Mg$_3$ZnSeTe$_3$ in Pm | MACE-MPA-0 (machine-learned potential) | isotropic shear modulus μ (Hill approximation): 15.09 GPa | Young's modulus (Voigt–Reuss–Hill average): 40.26 GPa | isotropic Poisson ratio (VRH): 0.334 | longitudinal sound speed in the polycrystalline material: 3.908 km/s | polycrystalline transverse sound velocity: 1.952 km/s | Debye temperature Θ$_D$ from the average sound velocity: 206.6 K
Ta$_6$PdSb in Pm$\bar{3}$ | MACE-MPA-0 (machine-learned potential) | isotropic shear modulus μ (Hill approximation): 76.17 GPa | Young's modulus (Voigt–Reuss–Hill average): 205.9 GPa | elastic stiffness c11: 372.0 GPa | elastic stiffness c12: 161.2 GPa | elastic stiffness c44: 61.15 GPa | isotropic Poisson ratio (VRH): 0.352
Co$_2$MoSi$_3$ in P$\bar{4}$m2 | PET-OMat-S (machine-learned potential) | isotropic shear modulus μ (Hill approximation): 83.59 GPa | Young's modulus (Voigt–Reuss–Hill average): 217.8 GPa | elastic stiffness c11: 303.7 GPa | elastic stiffness c12: 108.4 GPa | elastic stiffness c13: 135.3 GPa | elastic stiffness c33: 291.1 GPa
LaMg$_4$Ge$_3$ in P4/mmm | PET-OMAD-S (machine-learned potential) | isotropic shear modulus μ (Hill approximation): 26.10 GPa | Young's modulus (Voigt–Reuss–Hill average): 67.46 GPa | elastic stiffness c11: 95.29 GPa | elastic stiffness c12: 30.83 GPa | elastic stiffness c13: 40.43 GPa | elastic stiffness c33: 74.69 GPa
Bi₂STeSe in P2/m, no. 10 | DFT (LDA) | isotropic shear modulus μ (Hill approximation): 24.80 GPa | Young's modulus (Voigt–Reuss–Hill average): 61.97 GPa | isotropic Poisson ratio (VRH): 0.250
Ti$_4$Al$_3$Ag in I4/mmm | EAM (force field) | isotropic shear modulus μ (Hill approximation): 21.83 GPa | Young's modulus (Voigt–Reuss–Hill average): 59.02 GPa | highest zone-center phonon frequency of the computed cell: 283.9 1/cm | energy of mixing ΔE$_{mix}$ (reference states: TiAl and TiAg, both in space group P4/mmm): -7.943 meV atom⁻¹ | isotropic Poisson ratio (VRH): 0.352 | longitudinal sound speed in the polycrystalline material: 4.616 km/s
cubic SrF2 in Fm-3m | DFT-r2SCAN | isotropic shear modulus μ (Hill approximation): 35.61 GPa | Young's modulus (Voigt–Reuss–Hill average): 92.27 GPa | elastic stiffness c11: 127.7 GPa | elastic stiffness c12: 49.00 GPa | elastic stiffness c44: 33.30 GPa | isotropic Poisson ratio (VRH): 0.296; vs experiment: shear modulus 34.6 GPa (300 K, Hill average of single-crystal elastic constants), Young's modulus 89 GPa, C11 123.5 GPa (fluorite, single crystal, 300 K, ultrasonic), C12 43.05 GPa (fluorite, single crystal, 300 K, ultrasonic), C44 31.8 GPa (single crystal), Poisson's ratio 0.29 (cubic, polycrystal, 293 K)
BaIrAsO$_6$ in P312 | DFT-PBEsol | isotropic shear modulus μ (Hill approximation): 42.34 GPa | Young's modulus (Voigt–Reuss–Hill average): 112.1 GPa | elastic stiffness c11: 219.6 GPa | elastic stiffness c12: 115.5 GPa | elastic stiffness c13: 57.25 GPa | elastic stiffness c33: 124.2 GPa